Computed values

compound, symmetry, system, method, remark, result
O migration toward the interior of Ti5Si3 at its Si/Ti-terminated (0001) facet, -, "O areal density 2.1 nm⁻², from the energetically preferred site in the top 2.15 Å to that 2.15–4.3 Å below the surface", RPBE on rescaled rev-vdW-DF2 geometries, not checked against measurements, overall ΔE‡ (no ZPE correction) 2.41 eV
Al2SbAs, "P-4m2, no. 115", "B in an interstitial position, alloy with an ordered atomic arrangement", r²SCAN+rVV10, -, "shortest B–Al separation, defect charge +1 2.00 Å; shortest B–As separation, defect charge 0 1.92 Å; shortest B–As separation, defect charge -1 1.97 Å"
"antipolar orthorhombic (Pbca) Hf0.5Zr0.5O2 doped with 6.25 cat.% Mg, charge-compensated by oxygen vacancies on 3.12% of the O sites", -, "on a (001) polar-phase template at +2% epitaxial strain, in its own energetically favored orientation, one Hf15Zr15Mg2O62 quasirandom configuration", DFT (r2SCAN), not checked against measurements, relative energy (polar Pca2_1 film = 0) -16.0 meV per formula unit
"diamond(100)-(2×1), with one H on each dimer atom, after replacing 7.9 H per nm² by Cl", -, "removal of one surface atom as CCl(g), 1.01 nm^2 surface supercell", r²SCAN+rVV10, not checked against measurements; an upper bound, "E_rem, lowest value among the sites found, any ligands sourced from the surface 9.18 eV"
reaction Sc(Me-amd)Cp2* → ScCp2* + Me-amd* on Al/Sc-terminated Al3Sc(111) precovered with 6.9 CH3 per nm², -, "2.03 nm² cell, Me-amd: N,N'-dimethylacetamidinate", harmonic transition-state theory on optB88-vdW//rev-vdW-DF2, "the same calculation in rev-vdW-DF2 missed its lab check on clean surfaces' barriers; the layer rearranges into a higher form than its reference, and a lower one may exist; DFT didn't follow the whole path; may be too fast, as any rise to the separated fragments isn't counted", "log10 k_fwd (s⁻¹) at 200 °C -18.9; log10 k_fwd (s⁻¹) at 300 °C -13.8; log10 k_fwd (s⁻¹) at 400 °C -10.2; log₁₀ of the reaction probability per gas-surface collision at 300 °C, without blocking by the layer -25.0"
α-cristobalite SiO2(101) with 4.9 single silanols per nm², -, "band of the symmetric C-H stretch of CH3 bonded to Si (3 modes per cell) at the reacting site before the step O-SiMe3* + BCl3 → O-BCl2* + SiMe3Cl (earlier: SiMe3(NMe2) binds at O-H and loses NMe2 as HNMe2), 1.6 nm² cell", rev-vdW-DF2, -, mean length of the bonds involved in the stretch 1.103 Å
zinc-blende GaAs, F-43m, "O on As's site next to Si on Ga's site, in its lowest form at each charge", hybrid DFT (HSE06), -, "change in charged-state formation energy at EF = VBM, q = +2, hydrostatic ΔV/V = -1.5% -15 meV; change in charged-state formation energy at EF = VBM, q = +2, hydrostatic ΔV/V = +1.5% 8 meV; ΔEf at -2% biaxial strain in the (001) plane, lowest-energy defect orientation, q = +2, EF = E_VBM -22 meV; ΔEf at +2% biaxial strain in the (001) plane, lowest-energy defect orientation, q = +2, EF = E_VBM 197 meV; change in defect formation energy at -1% strain under uniaxial stress along [110] for charge state +2, most favorable orientation, Fermi level at the VBM 27 meV; change in defect formation energy at +1% strain under uniaxial stress along [110] for charge state +2, most favorable orientation, Fermi level at the VBM 39 meV"
bare Mo(110) surface, -, "band of the scissor of NH2 bonded to two Mo (one mode per cell) at the reacting site before the step NH2* → NH* + H* (earlier: NH2 is adsorbed alone), supercell cross-section 1.1 nm²", DFT (PBEsol), not checked against measurements, "infrared intensity I⊥ (per cell, field perpendicular to the surface plane) 35 km/mol"